TaVO4 in P2/c, no. 13 | r2SCAN+rVV10 | formation energy per atom -3.0 eV per atom
Ta(SeO3)F3 in P3, no. 143 | vdW-DF-cx | formation energy per atom -2.3 eV per atom